## Cd3ZnSeTe3 (R3m), -1.5% biaxial strain in the (10-10) plane
Stillinger-Weber (force field) results
remark: without LO-TO splitting
highest zone-center phonon: 290 cm⁻¹

## Ti2BC (#38)
HSE06 results
bulk modulus: 259 GPa

## Al3CuIr2Zr3 (#189)
PBEsol results
formation energy: -0.8 eV per atom

## Ba2AlNbO6 (Fm-3m), at 6 GPa
r²SCAN results
lattice constant a: 7.892 Å
density: 6.630 g/cm³
mean distance to the nearest neighbour: 2.121 Å
shortest distance from Al to its first shell of neighbours: 1.947 Å
longest distance from Al to its first shell of neighbours: 1.947 Å
change in volume: -3.133 %

## Sc4AsP2Te (#65)
LDA results
density of states within about 0.2 eV of the Fermi level: 0.275 states/eV per atom

## In2MnV (#216)
r²SCAN results
magnetic moment: 1.8 μB per atom

## Al3PAs2 (#119)
PET-OMat-S (machine-learned potential) results
shear modulus (Hill average): 41.61 GPa
Young's modulus (Hill average): 104.7 GPa
elastic constant C11: 136.2 GPa
elastic constant C12: 27.59 GPa
elastic constant C13: 52.67 GPa
elastic constant C33: 109.6 GPa

## NiCoSc4Mg4 (#65)
LDA results
magnetic moment: 0.0 μB per atom

## GaPbTi2Zr2 (#107)
PBEsol results
formation energy: -0.3 eV per atom

## BiLi4K2Sb (#25), uniaxial [001] strain of -2.25%, laterally clamped
r²SCAN results
theoretical smallest direct gap: 1.129 eV

## RuTaLiSi (#216)
rMS-RPBEl results
volume: 14 Å³ per atom

## GaCsSe2 (#15)
optB88-vdW results
volume: 34 Å³ per atom